DFT results

## sodium hexafluorochromate(III) (space group P2_1/c)
r2SCAN+U results
EFG Vzz (Cr): -0.41 ×10²¹ V/m²
quadrupole asymmetry parameter for chromium: 0.79
Cr quadrupolar coupling constant CQ (absolute value): 1.48 MHz
highest Cr NQR frequency: 0.811 MHz

## PuAgO4 (space group C2/m)
r2SCAN+U results
EFG Vzz (Ag): 2.22 ×10²¹ V/m²
quadrupole asymmetry parameter for silver: 0.01

## MgFe3O13P3 (space group P2_1/m)
r2SCAN+U results
EFG Vzz (Mg): -1.54 ×10²¹ V/m²
quadrupole asymmetry parameter for magnesium: 0.11
Mg quadrupolar coupling constant CQ (absolute value): 7.42 MHz
highest Mg NQR frequency: 2.22 MHz

## ZrCu2Zn10 (space group Fmmm)
DFT (r2SCAN) results
EFG Vzz (Zr): -2.51 ×10²¹ V/m²
quadrupole asymmetry parameter for zirconium: 0.33
Zr quadrupolar coupling constant CQ (absolute value): 10.7 MHz
highest Zr NQR frequency: 3.14 MHz
EFG Vzz (Cu): 1.59 ×10²¹ V/m²
quadrupole asymmetry parameter for copper: 0.83